First-principles data

- 4H-silicon carbide, Au_i, 4H polytype, charge 0, spin 1/2, about C1 symmetry, nucleus: Si with 2 C at 1.79 to 1.83 Å, 1 Au at 2.15 Å and 2 Si at 2.45 to 2.49 Å, with the most spin: r2SCAN on HSE06 geometries (remark: this charge is never the stable one; the isotropic part lacks core polarization) ²⁹Si isotropic hyperfine coupling constant -427 MHz, A_dip(²⁹Si) (A∥ = A_iso + 2A_dip) -48.9 MHz
- Si (silicon), (Bi_Si + Au_Si) complex, charge -1, spin 1/2, about C1 symmetry, nucleus: Si with 4 Si at 2.36 to 2.37 Å, 5.93 Å from the atom with the most spin: r2SCAN on HSE06 geometries (remark: the isotropic part lacks core polarization) ²⁹Si isotropic hyperfine coupling constant -19.3 MHz, A_dip(²⁹Si) (A∥ = A_iso + 2A_dip) -3.47 MHz